Simulation summary

Q: What does r2SCAN give for a Cd-on-vanadium substitution (Cd_V) in A15 V3Au (substituted fraction x = 1/24)?
A: The a-axis length is 4.862 Å, the avg. dopant–NN distance (14 neighbors) is 2.879 Å and the relative variation of the volume per atom is 1.344 %.

Task: estimate the optB88-vdW result for a thin film exposing the (001) face of ZrTi3Nb3 (roughly 15 angstroms thick, using the ordered phase's crystallographic axes).
Answer: density of states within about 0.2 eV of the Fermi energy 1.503 states/eV per atom